Simulation summary

* BaRh2Sn intermetallic in R-3m, No. 166: LDA density of states N(E) averaged over approximately EF ± 0.2 eV 0.723 states/eV per atom, avg. Fermi velocity vF 4.236 10⁵ m/s
* ScIn2Al intermetallic in I-4m2, No. 119: AM05 density of states N(E) averaged over approximately EF ± 0.2 eV 0.563 states/eV per atom, avg. Fermi velocity vF 6.443 10⁵ m/s
* Sr2Ca2Mg2P2BiSb in Cm, No. 8: r2SCAN+SOC average volume per atom 29.0 Å³/atom
* CaAlSi (calcium aluminum silicide) in Imma, No. 74: rVV10 (remark: doubtful: it includes the strain energy of another functional's geometry) heat of formation -0.30 eV per atom
* CdPb3Se2Te2 in R3m, No. 160: RS-DDH calculated band gap Eg 0.92 eV
* Al4NSb3 in I-42m, +1.5% uniaxial strain along [110]: r2SCAN (remark: without LO-TO splitting) highest optical phonon frequency at Γ 560 1/cm
* CaPbSO6 in P312: r2SCAN heat of formation -1.42 eV per atom
* CuHg2InTe4 (copper mercury indium telluride) in Cm, No. 8, (010) in-plane biaxial strain of +2.4%: PBEsol minimum optical phonon frequency ω_min at the Γ point (imaginary modes negative) 22.29 1/cm
* Ag2InGaO4 (silver indium gallium oxide) in P-3m1, No. 164: RPA@r2SCAN heat of formation -1.29 eV per atom
* Ga3AsSb2 in P-4m2: r2SCAN minimum optical phonon frequency ω_min at the Γ point (imaginary modes negative) 44.80 1/cm, isotropic average of the lattice thermal conductivity tensor at room temperature 20.82 W m-1 K-1, lattice thermal conductivity perpendicular to the c axis at room temperature 23.08 W m-1 K-1, κL,c(300 K) 16.32 W m-1 K-1, lattice thermal conductivity (κxx + κyy + κzz)/3 at room temperature with one isotope per element 21.23 W m-1 K-1
* AgGe2P3 in Cm, No. 8: LDA density of states N(E) averaged over approximately EF ± 0.4 eV 0.150 states/eV per atom
* KAlO2 (potassium aluminum oxide) in P-3m1, No. 164: PBEsol (remark: without LO-TO splitting) highest optical phonon frequency at Γ 632 1/cm
* W4AlGe (tungsten aluminum germanide) in I422, No. 97, in the Ta4AlGe lattice: r2SCAN average nearest-neighbor distance 2.626 angstrom, mean W-site bond distance (CN = 15) 3.067 angstrom
* Mo3ZrCN3 in P3m1, No. 156, in the TiMo3CN3 lattice: OFR2 density of states N(E) averaged over approximately EF ± 0.2 eV 0.370 states/eV per atom
* Ba2SrAs2 (barium strontium arsenide) in P-3m1, No. 164: r2SCAN calculated direct band gap 1.001 eV
* Dy4Ni4BiSb3 (dysprosium nickel bismuth antimonide) in P-43m, No. 215: PBEsol spin polarization near the Fermi level -90.77 %, maximum spin magnetic moment on a single atom 4.807 Bohr magnetons